Computed values

When Mg₂Ni₆BH (Fm3̄m) is calculated with PBEsol, the net moment is 0.00 μB per atom. When KLiMn₂O₅ (P1) is calculated with PBEsol, the net moment is 0.00 μB per atom. When GdRhC6 (P-3m1) is calculated with r2SCAN (remark: the magnetic order is undecided), the net moment is 0.87 μB per atom. We ran PBE on Hf₃Mo₂Ir₃ (P6₃/mcm) and found that its net moment is 0.00 μB per atom. We ran r2SCAN on U₂TiO₆ (C2/c) (remark: the magnetic order is undecided) and found that its net moment is 0.44 μB per atom. When Be3Ga2B2S9 (Cc) is calculated with r2SCAN, the net moment is 0.00 μB per atom. We ran r2SCAN on Li₂BaEuSb₂ (P3̄m1) and found that its net moment is 1.17 μB per atom. When Li₆Ni₅Al₈O₂₀ (Cm) is calculated with r²SCAN+U, the net moment is 0.00 μB per atom. When IrAs2 (Pa-3) is calculated with PBE, the net moment is 0.00 μB per atom. When Y₂MnCrO₇ (Imma) is calculated with r²SCAN+U, the net moment is 0.45 μB per atom. We ran PBE on SmCu₂Ge₂ (I4/mmm) (remark: 4f moments left out) and found that its net moment is 0.00 μB per atom. When NaZnP (P4/nmm) is calculated with PBE, the net moment is 0.00 μB per atom.